DFT results

Compound  Symmetry  Case  Theory  Result
Zr6TaIn3C6Bi2  P-3m1  face: (0 1 7)  r2SCAN+rVV10, with faces that a learned potential relaxed and DFT didn't  formation energy of a 5 nm particle, from slabs that a learned potential relaxed and DFT didn't -0.594 eV per atom
HfTaSe$_{4}$  #11  -  r2SCAN+rVV10  net magnetic moment 0.00 μB per atom